Computed values

formula  space group  case  theory  remark  result  observed
Ca4CCl4  I4/mmm  -  DFT-r2SCAN  doubtful  hole conductivity effective mass (directional harmonic mean) 0.520 m_e  -
MgZr2O5  Cmcm  +0.75% biaxial strain in the (001) plane  DFT-PBE  -  electron effective mass 1.58 m_e  -
Co4AgCu3  I4/mmm  +2.4% uniaxial strain along [001]  DFT (LDA)  -  total magnetic moment per atom 0.90 μB per atom  -
wurtzite cadmium selenide  -  -  LDA (VWN)  doubtful: the gap is so narrow that the bands may be inverted  electron effective mass 0.03 m_e  electron mass 0.13 m_e (at Γ)